formula & space group & system & functional & remark & result & measured \\
\hline
MoO$_{4}$Y & I4$_{1}$/a, #88 & - & r2SCAN & - & D$_{calc}$ 5.55 g/cc; energy relative to competing phases 29 meV atom⁻¹; atomization energy per atom 6.43 eV/atom & - \\
CrCuF$_{6}$ & P2/c, #13 & - & r²SCAN+U & - & magnetic moment 0.00 μB/atom & - \\
Au$_{4}$In$_{3}$Sn$_{5}$ & P2$_{1}$, #4 & - & r2SCAN & - & rigidity modulus 18 GPa; modulus of elasticity 50 GPa & - \\
KVMoO6 & P21 & - & PBEsol & - & D$_{calc}$ 3.78 g/cc & - \\
calcium ferrite (CaFe$_{2}$O$_{4}$) & - & - & r2SCAN & - & largest atomic magnetic moment 3.84 Bohr magnetons; magnetization 0.00 T; energy of the lowest non-ferromagnetic order relative to the ferromagnetic state -151 meV per magnetic atom & ordered moment 4 μB (for Fe, 4.2 K) \\
CuTi2O5 & C2/c & - & r²SCAN+U & - & largest atomic magnetic moment 0.65 Bohr magnetons; magnetization 0.00 T; energy of the lowest non-ferromagnetic order relative to the ferromagnetic state -18 meV per magnetic atom & - \\
CuNi$_{5}$Te$_{2}$ & I4/mmm, #139 & - & PBE & - & magnetic moment 0.06 μB/atom & - \\
Al$_{4}$HfNi & Cmcm, #63 & - & PBE & - & formation enthalpy -0.41 eV/atom & - \\
Al$_{2}$MgNi & Cmcm, #63 & - & r2SCAN & - & formation enthalpy -0.37 eV/atom & - \\
zinc thioaluminate & I$\bar{4}$, #82 & - & HSE06 & - & calculated smallest direct gap 4.34 eV & - \\
HgLiO$_{4}$P & P$\bar{4}$2$_{1}$m, #113 & - & HSE06 & - & calculated smallest direct gap 4.42 eV & - \\
full-Heusler MgPd$_{2}$Sb & - & - & PBE & - & magnetic moment 0.00 μB/atom & - \\
lithium nitride & R3m, #160 & - & r2SCAN & - & formation enthalpy -0.39 eV/atom & Li3N (P6/mmm): formation enthalpy -165 kJ/mol (298 K) \\
Sr5TeS4 & R-3m & - & r2SCAN & - & formation enthalpy -2.35 eV/atom & - \\
F$_{6}$Li$_{2}$Te & P31m, #157 & - & r2SCAN & - & magnetic moment 0.00 μB/atom & - \\
CoGa$_{4}$RhSc & P4/mmm, #123 & - & r2SCAN & - & magnetic moment 0.00 μB/atom & - \\
ClInLa$_{2}$S$_{4}$ & Pbam, #55 & start: r²SCAN & GW (G0W0 from r²SCAN) & - & calculated band-gap energy 2.50 eV & - \\
Ba$_{2}$Mn$_{3}$O$_{2}$P$_{2}$ & I4/mmm, #139 & - & r2SCAN & - & formation enthalpy -1.66 eV/atom & - \\
LiBO2 & P21/c & - & r²SCAN+rVV10 & - & rigidity modulus 38.3 GPa; modulus of elasticity 95.5 GPa & - \\
Br$_{4}$H$_{8}$N$_{2}$ & I4/mmm, #139 & - & DD-RSH-CAM with spin-orbit coupling & - & calculated lowest direct band-to-band transition energy minus band gap in DD-RSH-CAM 0.00 eV & - \\
HfRbTe$_{3}$ & P6$_{3}$/mmc, #194 & - & r2SCAN & - & D$_{calc}$ 5.93 g/cc; energy relative to competing phases 56 meV atom⁻¹; atomization energy per atom 3.75 eV/atom; DOS(E$_{F}$) 0.74 per eV per atom & - \\
BrCl$_{3}$La$_{4}$Sn$_{2}$ & P3m1, #156 & - & HSE06 with spin-orbit coupling & - & HSE06 overall share of conduction-band-edge spins along a single axis 36 %; valley splitting energy at the top of the valence band with the HSE06 hybrid functional 0.000 meV; E$_{g}$^dir − E$_{g}$ (HSE06+SOC) 0.48 eV & - \\
BO$_{6}$PSi & Fdd2, #43 & - & PBE & - & magnetic moment 0.00 μB/atom & - \\
BiLi$_{11}$O$_{8}$ & C2/c, #15 & - & r2SCAN & - & calculated band-gap energy 1.71 eV & - \\
Br$_{6}$CsFr$_{2}$Sc & Fm$\bar{3}$m, #225 & - & r²SCAN+rVV10 & - & V/N 42.1 Å³/atom & - \\
GeLi$_{2}$MgS$_{4}$ & I$\bar{4}$, #82 & - & HSE06 & - & calculated band-gap energy 4.08 eV & - \\
AsBaMnSb & P4/nmm, #129 & - & r2SCAN & - & V/N 28.1 Å³/atom & - \\
PtIBr & R-3 & - & r²SCAN+D4 & - & D$_{calc}$ 7.26 g/cc; energy relative to competing phases 32 meV atom⁻¹ & - \\
F$_{6}$KMoRb$_{2}$ & Fm$\bar{3}$m, #225 & - & r²SCAN+U & the magnetic order is undecided & magnetic moment 0.30 μB/atom & - \\
V5O11 & C2 & - & r2SCAN & - & V/N 12.8 Å³/atom & - \\
sulfur trioxide & P2$_{1}$/c, #14 & - & r²SCAN+rVV10 & - & bulk modulus B$_{0}$ 17 GPa & - \\
NiSr$_{8}$ & P$\bar{6}$m2, #187 & - & r2SCAN & - & formation enthalpy 0.02 eV/atom & - \\